Simulation summary

| Compound | Symmetry | System | Functional | Remark | Electron effective mass [m_e] |
|---|---|---|---|---|---|
| δ-gallium monoselenide | - | freestanding sheet, layer count 2 | DFT-LDA | - | 0.13 |
| monoclinic NbO8Sc2Ta | P2 | - | r²SCAN | - | 2.01 |
| trigonal Ga2SeTe | P-3m1 | freestanding sheet, 1-layer-thick film | optB86b-vdW | - | 0.15 |
| massicot (plumbous oxide) | - | freestanding sheet, layer count 2 | rVV10 | doubtful: the result may have an error that comes from the set-up or the analysis | 0.38 |
| tetragonal F12InScY2 | I-42m | - | DFT-LDA | - | 0.94 |
| BN | P-6m2 | - | DFT-LDA | - | 0.80 |
| triclinic Li6S5Sb2Se | P1 | - | GGA-PBE | doubtful | 0.78 |
| trigonal AlAsGaSb | P3m1 | - | GGA-PBE | - | 0.15 |